Computed values

compound, space group, theory, remark, formation energy [eV per atom]
Ni-Au-Cu compound Ni2AuCu, P4/mmm, r2SCAN-L, -, 0.1
Sr3CaSO3, Amm2, PBEsol, -, -2.6
manganese chromium aluminum boride (MnCrAlB2), C2/m, WC, doubtful: it includes the strain energy of another functional's geometry, -0.5
Ca2InO3Cl, P4/nmm, vdW-DF-C09, -, -2.5
AgGaSeTe, Cc, r2SCAN+D3(BJ), doubtful: it includes the strain energy of another functional's geometry, -0.4
Mn3SnGe2, P6/mmm, SevenNet-l3i5 (machine-learned potential), -, -0.1
CuGa2AsTe2, I-4m2, SCAN+rVV10, doubtful: it includes the strain energy of another functional's geometry, -0.3
InGa2Al3As6, P3m1, HSE06, -, -0.5